r2SCAN run on ordered BaScAgTe2.5Se0.5 (Amm2, #38) (remark: doubtful) finished: average ε∞ = 8.929, static refractive index n(0) averaged over directions = 2.988
r2SCAN run on Cl2Te2Zn3 (I213, #199) finished: harmonic average of the effective mass of holes over crystal directions = 1.668 m₀